Simulation summary

At the PET-OMat-S (machine-learned potential) level, Au3Sn2Ge2 (C2/m) shows a formation energy from the elements of -0.05 eV/atom.